Compound; Case; Functional; Remark; Impurity segregation energy with respect to the substitutional position in bulk Si (negative = attractive) [eV]
B in a substitutional position at the Σ5 (310)[001] symmetric tilt grain boundary of diamond-type Si; substituting for Si 3.6 Å from the boundary plane, charge state 0, 1 solute per 0.94 nm²; r2SCAN meta-GGA; "not checked against measurements; a carrier is delocalized, so it depends on the cell's size"; 0.07